Crystal; Symmetry; System; Functional; Remark; Result; lab value
GeSiO4; P3121; -; HSE; -; average volume per atom 13.5 Å3/atom; -
Sm(HSeO3)(SeO3)·2H2O; P212121; -; r2SCAN+rVV10; 4f levels left out; computed energy gap 4.92 eV; -
NaWO3; Pnma; -; r²SCAN; -; "G 99 GPa; E 241 GPa"; -
GdAcUO6; P21/m; -; r²SCAN; -; "crystallographic density D_x 9.21 g/cm³; decomposition energy (negative if stable) 17 meV atom⁻¹; E_coh per atom 6.97 eV atom⁻¹"; -
tetragonal WO3; P4/ncc; -; r2SCAN+U; -; magnetic moment per atom 0.00 Bohr magnetons per atom; -
GaAl2RhO6; R3; -; HSE; -; "computed lowest direct bandgap 4.38 eV; crystallographic density D_x 5.78 g/cm³; decomposition energy (negative if stable) 50 meV atom⁻¹"; -
(301) RbIn31 surface; I4/mmm; -; r²SCAN; -; specific surface energy 0.31 J/m^2; -
NbPtAl; F-43m; (110) surface; r²SCAN; -; E_vac − E_F 4.17 eV; -
Y3SiN4F; I4/mcm; -; HSE; -; computed energy gap 3.02 eV; -
In8As7NS32; P-4; -; HSE; -; computed energy gap 2.59 eV; -
PdSnS; Pca21; elements: metals; r²SCAN; -; lowest antisite pair formation energy 3.01 eV; -
Nb12InPbSi4C6; P-6; -; r²SCAN; -; "orientationally averaged coefficient of linear thermal expansion α_L at 300 K from fully quasiharmonic r²SCAN calculations 6.8 ×10⁻⁶ K⁻¹; absolute ratio of negative- to positive-Grüneisen mode contributions to thermal expansion at 300 K, calculated with r²SCAN 0.00 %"; -
Se2S; C2; -; r2SCAN+rVV10; -; "crystallographic density D_x 4.04 g/cm³; decomposition energy (negative if stable) 35 meV atom⁻¹; E_coh per atom 2.79 eV atom⁻¹"; -
Ti2Pd5; C2/c; (201) surface; r²SCAN; -; E_vac − E_F 4.54 eV; -
(001) Ta7WSi16 surface; F222; same orientation, cut at a different position; r²SCAN; -; specific surface energy 2.40 J/m^2; -
CsLa2Ir2Si8; Cmmm; -; r²SCAN; -; bulk modulus B_0 53 GPa; -
W2Ir2C; P63/mmc; -; r²SCAN; -; average volume per atom 13.1 Å3/atom; -
Na2SrGeSb2(PO4)6; C2/c; -; r²SCAN; -; "crystallographic density D_x 3.70 g/cm³; decomposition energy (negative if stable) 4 meV atom⁻¹; E_coh per atom 5.09 eV atom⁻¹"; -
Cs2MgSnSe2S2; P21212; -; GGA-PBEsol; -; bulk modulus B_0 22 GPa; -
Cd2As2Te; P2221; -; r²SCAN; -; "crystallographic density D_x 5.44 g/cm³; decomposition energy (negative if stable) 85 meV atom⁻¹; E_coh per atom 2.26 eV atom⁻¹"; -
RhTaO4; P2/c; -; the study of doping limits (r2SCAN, against HSE06's band edges); -; "p-type pinning energy relative to the VBM 1.03 eV; min(n-type doping limit below CBM, p-type doping limit above VBM) 1.03 eV"; -
Ga2S3; C2/m; -; DD-RSH-CAM with spin-orbit coupling; -; computed energy gap 1.86 eV; Ga2S3 (α): optical gap = 3.42 eV (77 K)
Ru2O2F5; P-1; -; HSE; -; computed energy gap 1.21 eV; -
CaB; Cmcm; -; r²SCAN; -; "crystallographic density D_x 2.09 g/cm³; E_coh per atom 4.35 eV atom⁻¹; Fermi-level density of states 0.406 per eV per atom"; -
MgScGaO4; P2/m; -; r²SCAN; -; average volume per atom 11.2 Å3/atom; -
sulvanite-type Cu3TaTe4; -; -; r²SCAN; -; enthalpy of formation -0.33 eV atom⁻¹; -
Ba3BiI3; I4132; -; HSE; -; "computed lowest direct bandgap 1.81 eV; computed E_g^SOC 1.44 eV"; -
(10-10) HP-Bi2O3 surface; P31c; -; the study of adsorption in HSE06+D4 (starting from r2SCAN's structures); -; energy of adsorption of OH from the D4-corrected HSE06 hybrid functional 1.44 eV; -
Cs3Ag3Sb2; R-3m; Pd on Ag's site; the study of a defect (r2SCAN+rVV10, against HSE06's band edges, with one trapped carrier's self-interaction removed); -; ΔH_f of the defect at E_F = E_VBM + E_g/2 in its most favorable growth limit 0.77 eV; -
Pt4HgSn7; P-43m; -; BEEF-vdW; -; magnetic moment per atom 0.00 Bohr magnetons per atom; -
(211) rock-salt LaO surface; -; -; r²SCAN; -; specific surface energy 1.14 J/m^2; -
(22-1) Ag4PbMg13In2Te20 surface; P1; -; r2SCAN+rVV10; may be polar; specific surface energy 0.45 J/m^2; -